Calculated properties

crystal & space group & theory & volume [Å³ per atom] \\
\hline
Co2NiCu3 & P3m1, trigonal & EAM (force field) & 11.5 \\
CdScBi & P4/nmm, tetragonal & r2SCAN meta-GGA & 26.5 \\